AgAuCaIn (F-43m, No. 216), neutral indium vacancy defect, 32-atom cell, from the pure elements / PET-OMat-S (machine-learned potential) / ΔE_f 1.50 eV
Ag3PSe4 (Pmn2_1, No. 31), substitutional aluminum impurity at the silver site (site 2 of 2), 1 in 12 / DFT (PBEsol) / calculated largest E_g near the Fermi energy 0.352 eV / calculated E_gap (HOMO-LUMO) 0.352 eV
MoPd12 (Im-3, No. 204), (001) slab, 11.0 Å film / DFT (PBEsol) / workfunction 5.08 eV
Nb5Au (Cmmm) / r2SCAN+SOC / DOS near E_F (about ±0.4 eV) 0.897 states/eV per atom
AsP3 (Cm, No. 8), sheet, 4 layers / rVV10 (remark: doubtful) / electron affinity 5.24 eV
Ge5Se2Sn3Te6 (Cm, No. 8), neutral selenium vacancy defect (next to 3 Ge and 3 Sn), 48-atom cell, from the pure elements / DFT (r2SCAN) / ΔE_f 2.28 eV
BN2Ti4 (Cmcm, No. 63), substitutional selenium impurity at the boron site, 1 in 6 / DFT (r2SCAN) / DOS near E_F (about ±0.4 eV) 0.413 states/eV per atom
GeS4Se4Sn3 (P1, No. 1) / r2SCAN+D3(BJ) / density ρ 4.186 g/cm^3 / average distance from each atom to its closest neighbor 2.385 angstrom / unit-cell edge length a 6.246 angstrom / b-axis lattice constant 6.370 angstrom / c-axis lattice parameter 8.820 angstrom / mean Ge–neighbor distance (4 nearest neighbors) 2.268 angstrom
GeO4Si (I-4, No. 82) / DFT (PBEsol) / strong-absorption onset (α = 10 μm⁻¹) 5.828 eV / optical reflectivity at a wavelength of 589 nm 5.756 % / n at 589 nm 1.631 / 589 nm extinction coefficient 0.000 / n at 193 nm 2.060
strontium dialuminate (SrAl4O7) (C2/c, No. 15), substitutional sodium impurity at the aluminum site (site 1 of 2), 1 in 8 / MACE-MPA-0 (machine-learned potential) / ΔE_sub 7.46 eV
AlInN6Sc4 (P2/m, No. 10), substitutional gallium impurity at the aluminum site, 1 in 4 / DFT (r2SCAN) / unit-cell edge length a 5.499 angstrom / b-axis lattice constant 3.173 angstrom / c-axis lattice parameter 7.663 angstrom / average distance from the impurity site to the 6 nearest atoms 2.205 angstrom / change in cell volume per atom 0.398 %
CoU (I2_13, No. 199), (110) slab, 4.4 Å film / DFT (PBEsol) / surface formation energy 2.23 J/m2
HfS4W (P2_1, No. 4) / DFT (PBEsol) / shortest nearest-neighbor distance 2.394 angstrom
BaPdS2 (Cmcm, No. 63), substitutional selenium impurity at the sulfur site, 1 in 16 / DFT (r2SCAN) / unit-cell edge length a 6.845 angstrom / b-axis lattice constant 10.73 angstrom / c-axis lattice parameter 5.664 angstrom / average distance from the impurity site to the 2 nearest atoms 2.487 angstrom / change in cell volume per atom 0.706 %
TiNb, (110) film, about 10 Å thick / hybrid DFT (HSE06) / DOS near E_F (about ±0.2 eV) 1.152 states/eV per atom
Pd3S2Sn2 (I2_13, No. 199) / DFT (r2SCAN) / unit-cell edge length a 8.224 angstrom